Computed values

Formula & Space group & System & Functional & Remark & Result \\
\hline
α-cristobalite SiO2(101) with 4.9 single silanols per nm² & - & band of the bend of OH bonded to Si (the highest in wavenumber of 3 such; one mode per cell) at the reacting site after the step O-H* + Hf(OMe)4 → O-Hf(OMe)3* + MeOH, 1.6 nm² cell & rev-vdW-DF2 & such values missed their lab check in r2SCAN+rVV10; the product may have lower forms & vibrational frequency in the harmonic approximation 1064 cm⁻¹ \\
diamond cubic Si & Fd-3m & Sn on Si's site next to interstitial N, charge +1, Cs symmetry, local vibrational mode: the 3rd highest of 3, mostly of atoms other than the defect's N & HSE06 at r²SCAN's lattice & the structure may be metastable in r2SCAN & harmonic frequency calculated in the 64-atom host supercell with one k-point 551 cm⁻¹ \\